- ScTe$_3$ (P2$_1$/m, monoclinic): r2SCAN+rVV10 absorption cross section per unit volume of a small sphere in water from 400 to 700 nm 14 μm²/μm³, absorption cross section per unit volume of a small sphere in water from 700 to 1350 nm 7.8 μm²/μm³
- BaPtAuSb$_2$ (P2$_1$/m, monoclinic): r2SCAN+rVV10 absorption cross section per unit volume of a small sphere in water from 400 to 700 nm 19 μm²/μm³, absorption cross section per unit volume of a small sphere in water from 700 to 1350 nm 8.5 μm²/μm³
- Ba$_4$CaSn$_3$O$_{12}$ (Im$\bar{3}$m, cubic): r2SCAN meta-GGA absorption cross section per unit volume of a small sphere in water from 400 to 700 nm 1.1 μm²/μm³, absorption cross section per unit volume of a small sphere in water from 700 to 1350 nm 10 μm²/μm³
- NbSeS (P$\bar{3}$m1, trigonal): r2SCAN+rVV10 absorption cross section per unit volume of a small sphere in water from 400 to 700 nm 6.8 μm²/μm³, absorption cross section per unit volume of a small sphere in water from 700 to 1350 nm 2.9 μm²/μm³
- MnNi$_2$Ga$_2$ (P$\bar{3}$m1, trigonal): r2SCAN meta-GGA absorption cross section per unit volume of a small sphere in water from 400 to 700 nm 17 μm²/μm³, absorption cross section per unit volume of a small sphere in water from 700 to 1350 nm 7.3 μm²/μm³
- La$_4$PdGe (Pmmn, orthorhombic): r2SCAN meta-GGA absorption cross section per unit volume of a small sphere in water from 400 to 700 nm 17 μm²/μm³, absorption cross section per unit volume of a small sphere in water from 700 to 1350 nm 5.0 μm²/μm³
- Ca$_2$AuGeSi$_2$ (Fmmm, orthorhombic): r2SCAN meta-GGA absorption cross section per unit volume of a small sphere in water from 400 to 700 nm 10 μm²/μm³, absorption cross section per unit volume of a small sphere in water from 700 to 1350 nm 5.8 μm²/μm³
- Sr3Ag4Si4 (Immm): r2SCAN meta-GGA absorption cross section per unit volume of a small sphere in water from 400 to 700 nm 23 μm²/μm³, absorption cross section per unit volume of a small sphere in water from 700 to 1350 nm 11 μm²/μm³
- Fe3Al (P63/mmc): r2SCAN meta-GGA absorption cross section per unit volume of a small sphere in water from 400 to 700 nm 15 μm²/μm³, absorption cross section per unit volume of a small sphere in water from 700 to 1350 nm 4.5 μm²/μm³
- BaAuSi (P2$_1$3, cubic): r2SCAN meta-GGA absorption cross section per unit volume of a small sphere in water from 400 to 700 nm 13 μm²/μm³, absorption cross section per unit volume of a small sphere in water from 700 to 1350 nm 7.0 μm²/μm³
- HfPd$_3$ (R$\bar{3}$m, rhombohedral): r2SCAN meta-GGA absorption cross section per unit volume of a small sphere in water from 400 to 700 nm 7.6 μm²/μm³, absorption cross section per unit volume of a small sphere in water from 700 to 1350 nm 2.8 μm²/μm³
- SrY$_4$Al$_5$ (P4/mmm, tetragonal): r2SCAN meta-GGA absorption cross section per unit volume of a small sphere in water from 400 to 700 nm 14 μm²/μm³, absorption cross section per unit volume of a small sphere in water from 700 to 1350 nm 3.5 μm²/μm³
- CuAsTe (Pnma, orthorhombic): r2SCAN meta-GGA absorption cross section per unit volume of a small sphere in water from 400 to 700 nm 13 μm²/μm³, absorption cross section per unit volume of a small sphere in water from 700 to 1350 nm 5.7 μm²/μm³
- Ni$_3$Zn$_2$Ga (P4/mmm, tetragonal): r2SCAN meta-GGA absorption cross section per unit volume of a small sphere in water from 400 to 700 nm 25 μm²/μm³, absorption cross section per unit volume of a small sphere in water from 700 to 1350 nm 6.0 μm²/μm³
- LaRu$_2$B$_6$ (Immm, orthorhombic): r2SCAN meta-GGA absorption cross section per unit volume of a small sphere in water from 400 to 700 nm 16 μm²/μm³, absorption cross section per unit volume of a small sphere in water from 700 to 1350 nm 5.4 μm²/μm³
- La$_2$Pd$_6$P$_3$ (P$\bar{6}$2m, hexagonal): r2SCAN meta-GGA absorption cross section per unit volume of a small sphere in water from 400 to 700 nm 17 μm²/μm³, absorption cross section per unit volume of a small sphere in water from 700 to 1350 nm 5.9 μm²/μm³
- HfMn$_4$Al$_8$ (I4/mmm, tetragonal): r2SCAN meta-GGA absorption cross section per unit volume of a small sphere in water from 400 to 700 nm 16 μm²/μm³, absorption cross section per unit volume of a small sphere in water from 700 to 1350 nm 5.5 μm²/μm³
- Sr3Au4Bi4 (Immm): r2SCAN+rVV10 absorption cross section per unit volume of a small sphere in water from 400 to 700 nm 15 μm²/μm³, absorption cross section per unit volume of a small sphere in water from 700 to 1350 nm 7.8 μm²/μm³
- Sc4Rh3Ag (P4/mmm): r2SCAN meta-GGA absorption cross section per unit volume of a small sphere in water from 400 to 700 nm 24 μm²/μm³, absorption cross section per unit volume of a small sphere in water from 700 to 1350 nm 6.0 μm²/μm³
- Ca$_8$Pd$_3$Pt$_2$ (Cmmm, orthorhombic): r2SCAN meta-GGA absorption cross section per unit volume of a small sphere in water from 400 to 700 nm 39 μm²/μm³, absorption cross section per unit volume of a small sphere in water from 700 to 1350 nm 4.9 μm²/μm³
- V-phase Nb$_4$Ni$_4$Si$_7$: r2SCAN meta-GGA absorption cross section per unit volume of a small sphere in water from 400 to 700 nm 14 μm²/μm³, absorption cross section per unit volume of a small sphere in water from 700 to 1350 nm 4.9 μm²/μm³
- La$_3$Pt$_2$Zn$_9$ (Immm, orthorhombic): r2SCAN meta-GGA absorption cross section per unit volume of a small sphere in water from 400 to 700 nm 19 μm²/μm³, absorption cross section per unit volume of a small sphere in water from 700 to 1350 nm 4.5 μm²/μm³
- SrIrIn (Pnma): r2SCAN meta-GGA absorption cross section per unit volume of a small sphere in water from 400 to 700 nm 19 μm²/μm³, absorption cross section per unit volume of a small sphere in water from 700 to 1350 nm 5.3 μm²/μm³
- Ni$_5$Zn$_2$GaB$_2$ (P4/mbm, tetragonal): r2SCAN meta-GGA absorption cross section per unit volume of a small sphere in water from 400 to 700 nm 24 μm²/μm³, absorption cross section per unit volume of a small sphere in water from 700 to 1350 nm 5.3 μm²/μm³
- Pd$_6$AlGe (P4/mmm, tetragonal): r2SCAN meta-GGA absorption cross section per unit volume of a small sphere in water from 400 to 700 nm 11 μm²/μm³, absorption cross section per unit volume of a small sphere in water from 700 to 1350 nm 3.4 μm²/μm³
- BaPdSnGe2 (I4mm): r2SCAN meta-GGA absorption cross section per unit volume of a small sphere in water from 400 to 700 nm 16 μm²/μm³, absorption cross section per unit volume of a small sphere in water from 700 to 1350 nm 6.3 μm²/μm³
- Nb$_2$VCo$_9$ (P4/mmm, tetragonal): r2SCAN meta-GGA absorption cross section per unit volume of a small sphere in water from 400 to 700 nm 6.6 μm²/μm³, absorption cross section per unit volume of a small sphere in water from 700 to 1350 nm 2.0 μm²/μm³
- RhGaSn$_3$ (C2/m, monoclinic): r2SCAN meta-GGA absorption cross section per unit volume of a small sphere in water from 400 to 700 nm 9.7 μm²/μm³, absorption cross section per unit volume of a small sphere in water from 700 to 1350 nm 3.4 μm²/μm³
- Sc$_2$MgZr$_4$ (Cmmm, orthorhombic): r2SCAN meta-GGA absorption cross section per unit volume of a small sphere in water from 400 to 700 nm 16 μm²/μm³, absorption cross section per unit volume of a small sphere in water from 700 to 1350 nm 5.0 μm²/μm³
- Sn$_3$Sb$_2$As (I4/mmm, tetragonal): r2SCAN+rVV10 absorption cross section per unit volume of a small sphere in water from 400 to 700 nm 6.1 μm²/μm³, absorption cross section per unit volume of a small sphere in water from 700 to 1350 nm 2.1 μm²/μm³
- Hf$_2$MnPd (P4/mmm, tetragonal): r2SCAN meta-GGA absorption cross section per unit volume of a small sphere in water from 400 to 700 nm 12 μm²/μm³, absorption cross section per unit volume of a small sphere in water from 700 to 1350 nm 6.3 μm²/μm³
- GdB2C2 (P4/mbm): r2SCAN meta-GGA absorption cross section per unit volume of a small sphere in water from 400 to 700 nm 20 μm²/μm³, absorption cross section per unit volume of a small sphere in water from 700 to 1350 nm 17 μm²/μm³